First-principles data

N-doped 4H-SiC (P6₃mc, 1.3×10²¹ cm⁻³, 2.78% of C sites substituted), periodic supercell, dopant charge state q = 0, h site next to 4 Si, undoped r2SCAN cell parameters, site point group 3m, SOC not included / r2SCAN (remark: not checked against measurements; another form is close in energy, and other methods may prefer it) / E_F − E_CBM of the pure host at equal electron concentration with a homogeneous compensating background charge: 0.379 eV
ZnO (P63mc) with Sb on 1.39% of the Zn sites (5.9×10²⁰ cm⁻³), periodic array of neutral dopants, at the undoped r2SCAN lattice, site symmetry 3m, no spin-orbit coupling / r2SCAN (remark: not checked against measurements; another form is close in energy, and other methods may prefer it) / ε_F − ε_c: 0.633 eV
SnO2:F (P42/mnm, 1.04% of O sites, [F] = 5.7×10²⁰ cm⁻³), periodic charge-neutral doping, pristine r2SCAN lattice constants, SOC not included / TASK on r2SCAN geometries (remark: not checked against measurements) / E_F − E_CBM of the pure host at equal electron concentration with a homogeneous compensating background charge: 0.829 eV
Si3Ge (P-4m2) containing 1.5×10²¹ cm⁻³ of substitutional P_Si (4.17% of the Si sublattice), ordered alloy, periodic array of neutral dopants, site beside 4 Si, at the undoped r2SCAN lattice, site symmetry -42m, no spin-orbit coupling / TASK on r2SCAN geometries (remark: not checked against measurements; another form is close in energy, and other methods may prefer it; the sampled k-points may miss some valleys) / ε_F − ε_c: 0.590 eV
InAs (F-43m) at a substitutional Te doping level of 2.8×10²⁰ cm⁻³ (As-site dopant fraction x = 1.56%), periodic dopant array, charge state q = 0, cell fixed to the undoped r2SCAN+rVV10 lattice, no SOC / r2SCAN (remark: not checked against measurements; the sampled k-points may miss some valleys) / E_F − E_CBM of the pure host at equal electron concentration with a homogeneous compensating background charge: 1.201 eV
InGaZnO4:Hf (R3m, 11.1% substitution on the Zn site, [Hf] = 1.4×10²¹ cm⁻³), ordered uncharged dopants in a crystal with separate gallium and zinc layers, r2SCAN-optimized lattice of the undoped material, spin-orbit effects ignored / TASK on r2SCAN geometries (remark: not checked against measurements) / E_F − E_CBM of the pure host at equal electron concentration with a homogeneous compensating background charge: 1.814 eV
bulk ZnO (P63mc) in which niobium occupies 6.25% of the zinc positions (impurity density 2.6×10²¹ cm⁻³), periodic charge-neutral doping, pristine r2SCAN lattice constants, SOC not included / TASK on r2SCAN geometries (remark: not checked against measurements) / E_F − E_CBM of the pure host at equal electron concentration with a homogeneous compensating background charge: 1.741 eV
InGaZnO4:Ce (R3m, 25% substitution on the In site, [Ce] = 3.1×10²¹ cm⁻³), ordered uncharged dopants in a crystal with separate gallium and zinc layers, r2SCAN-optimized lattice of the undoped material, spin-orbit effects ignored / r2SCAN (remark: not checked against measurements; dopant states pin the Fermi level, so the carrier count is an estimate) / height of the Fermi level above the conduction band bottom for rigid-band doping of the pure crystal to the same free-electron density: 0.913 eV / DOS(E_F) of the pristine host under equivalent rigid-band electron doping: 1.3e+21 per eV per cm³
bulk ZnO (P63mc) in which titanium occupies 2.78% of the zinc positions (impurity density 1.2×10²¹ cm⁻³), periodic charge-neutral doping, pristine r2SCAN lattice constants, SOC not included / LAK on r2SCAN geometries (remark: not checked against measurements) / height of the Fermi level above the conduction band bottom for rigid-band doping of the pure crystal to the same free-electron density: 1.645 eV / DOS(E_F) of the pristine host under equivalent rigid-band electron doping: 3.1e+21 per eV per cm³
bulk GaN (P63mc) in which selenium occupies 2.78% of the nitrogen positions (impurity density 1.2×10²¹ cm⁻³), periodic charge-neutral doping, pristine r2SCAN lattice constants, SOC not included / TASK on r2SCAN geometries (remark: not checked against measurements) / height of the Fermi level above the conduction band bottom for rigid-band doping of the pure crystal to the same free-electron density: 1.325 eV / DOS(E_F) of the pristine host under equivalent rigid-band electron doping: 2e+21 per eV per cm³
R3m InGaZnO4 with Ta substituted for 6.25% of the In atoms (7.7×10²⁰ cm⁻³), ordered uncharged dopants in a crystal with separate gallium and zinc layers, r2SCAN-optimized lattice of the undoped material, spin-orbit effects ignored / TASK on r2SCAN geometries (remark: not checked against measurements) / E_F − E_CBM of the pure host at equal electron concentration with a homogeneous compensating background charge: 1.341 eV
Hf-doped In2O3 (Ia-3, 9.5×10²⁰ cm⁻³, 3.12% of In sites substituted), dopants: neutral and periodic, site neighbors: 6 O, lattice: undoped r2SCAN, site symmetry: 2, SOC: off / r2SCAN (remark: not checked against measurements; another form is close in energy, and other methods may prefer it) / E_F − E_CBM of the pure host at equal electron concentration with a homogeneous compensating background charge: 1.212 eV
bulk ZnO (P63mc) in which boron occupies 6.25% of the zinc positions (impurity density 2.6×10²¹ cm⁻³), periodic charge-neutral doping, pristine r2SCAN lattice constants, SOC not included / TASK on r2SCAN geometries (remark: not checked against measurements; the Fermi level is uncertain) / ε_F − ε_c: 1.483 eV
ZnO (P63mc) with Nb on 2.08% of the Zn sites (8.8×10²⁰ cm⁻³), periodic array of neutral dopants, at the undoped r2SCAN lattice, site symmetry m, no spin-orbit coupling / TASK on r2SCAN geometries (remark: not checked against measurements; another form is close in energy, and other methods may prefer it; the Fermi level is uncertain; dopant states pin the Fermi level, so the carrier count is an estimate) / ε_F − ε_c: 1.253 eV
Si-doped In2O3 (Ia-3, 9.5×10²⁰ cm⁻³, 3.12% of In sites substituted), dopants: neutral and periodic, site neighbors: 6 O, lattice: undoped r2SCAN, site symmetry: -3, SOC: off / LAK on r2SCAN geometries (remark: not checked against measurements; another form is close in energy, and other methods may prefer it) / E_F − E_CBM of the pure host at equal electron concentration with a homogeneous compensating background charge: 1.174 eV
ZnO (P63mc) with Br on 6.25% of the O sites (2.6×10²¹ cm⁻³), periodic array of neutral dopants, at the undoped r2SCAN lattice, no spin-orbit coupling / r2SCAN (remark: not checked against measurements; the Fermi level is uncertain) / ε_F − ε_c: 1.705 eV
3C-SiC (space group F-43m) with 0.926% of the C atoms replaced by P (4.5×10²⁰ cm⁻³), periodic charge-neutral doping, pristine r2SCAN lattice constants, SOC not included / LAK on r2SCAN geometries (remark: not checked against measurements) / height of the Fermi level above the conduction band bottom for rigid-band doping of the pure crystal to the same free-electron density: 0.295 eV / DOS(E_F) of the pristine host under equivalent rigid-band electron doping: 2.4e+21 per eV per cm³
bulk ZnO (P63mc) in which yttrium occupies 2.78% of the zinc positions (impurity density 1.2×10²¹ cm⁻³), periodic charge-neutral doping, pristine r2SCAN lattice constants, SOC not included / r2SCAN (remark: not checked against measurements) / E_F − E_CBM of the pure host at equal electron concentration with a homogeneous compensating background charge: 1.222 eV
fluorine-doped SnO2 (space group P42/mnm) with 2.08% of the oxygen substituted (1.1×10²¹ dopant atoms/cm³), periodic charge-neutral doping, pristine r2SCAN lattice constants, SOC not included / HSE06 on r2SCAN geometries (remark: not checked against measurements) / E_F − E_CBM of the pure host at equal electron concentration with a homogeneous compensating background charge: 1.356 eV
heavily doped Ge (Fd-3m) with As substituting for 0.463% of the host atoms (2.0×10²⁰ cm⁻³), periodically doped with neutral impurities, r2SCAN cell parameters from before doping, excluding SOC, CB edge read at the L point / LAK on r2SCAN geometries (remark: not checked against measurements; the sampled k-points may miss some valleys) / E_F − E_CBM of the pure host at equal electron concentration with a homogeneous compensating background charge: 0.194 eV
heavily doped Ge (Fd-3m) with P substituting for 0.463% of the host atoms (2.0×10²⁰ cm⁻³), periodically doped with neutral impurities, r2SCAN cell parameters from before doping, excluding SOC, CB edge read at the L point / LAK on r2SCAN geometries (remark: not checked against measurements; the sampled k-points may miss some valleys) / ε_F − ε_c: 0.183 eV
InGaZnO4 (R3m) with Ti on 25% of the Zn sites (3.1×10²¹ cm⁻³), crystal with Ga and Zn in separate layers, periodic array of neutral dopants, at the undoped r2SCAN lattice, no spin-orbit coupling / HSE06 on r2SCAN geometries (remark: not checked against measurements; the band is ill-defined, so it's taken as rigid; dopant states pin the Fermi level, so the carrier count is an estimate) / ε_F − ε_c: 1.876 eV
InGaZnO4 (R3m) with Zr on 25% of the Ga sites (3.1×10²¹ cm⁻³), crystal with Ga and Zn in separate layers, periodic array of neutral dopants, at the undoped r2SCAN lattice, no spin-orbit coupling / TASK on r2SCAN geometries (remark: not checked against measurements; the Fermi level is uncertain) / ε_F − ε_c: 1.835 eV
bulk ZnO (P63mc) in which indium occupies 6.25% of the zinc positions (impurity density 2.6×10²¹ cm⁻³), periodic charge-neutral doping, pristine r2SCAN lattice constants, SOC not included / r2SCAN (remark: not checked against measurements) / E_F − E_CBM of the pure host at equal electron concentration with a homogeneous compensating background charge: 1.785 eV